Ga4AlP2Sb3 (Cm) by PET-MAD-S 1.6 (machine-learned potential) → incompressibility 59 GPa
ZrTiMoLi (F-43m) by PET-MAD-S 1.6 (machine-learned potential) → incompressibility 110 GPa